aluminium arsenide, Nb substituting for Al (Nb<sub>Al</sub>), 1 in 27; r2SCAN+D3(BJ)-ATM; net spin moment of the cell 2 μB; largest spin moment on one atom 1.306 μB
In<sub>3</sub>Sn<sub>3</sub>Se<sub>8</sub> (R-3m), neutral He interstitial defect (He<sub>i</sub>), 28-atom cell, from the pure elements; PBEsol; defect formation energy 0.2 eV